Computed values

compound	space group	system	theory	result
SbSe2	P-3m1	-	a learned potential, harmonic, on a structure that the potential relaxed and DFT didn't	frequency of the softest zone-centre optic mode with a machine-learning interatomic potential (negative when imaginary) 118 cm-1; ML-potential frequency of the top Gamma-point phonon excluding the LO shift 242 cm-1; lowest phonon frequency at cell-doubling wavevectors from a machine-learning potential (negative if imaginary) 26 cm-1; imaginary soft-mode frequency from an ML potential (most negative value, 0 if none) 0 cm-1; phonon ω_max (MLIP) 246 cm-1; MLIP-predicted mean phonon wavenumber 116 cm-1
Zn2Pt3O8	C2/m	temperature: 300	Boltzmann equation in r2SCAN	smallest eigenvalue of the κL tensor at room temperature (r2SCAN-BTE) 8.72 W m⁻¹ K⁻¹; average phonon broadening relative to mode frequency at room temperature from the BTE with the r2SCAN functional 0.76 %; Wigner coherence term as a fraction of the total lattice thermal conductivity at room temperature (r2SCAN, Boltzmann transport) 0.53 %
PbMo3Te3(301)	Imma	-	r2SCAN+rVV10	surface energy 0.3 J/m^2
ordered Ga0.2Al0.8P	Cmc2_1	-	HSE06	theoretical electronic band gap 2.5 eV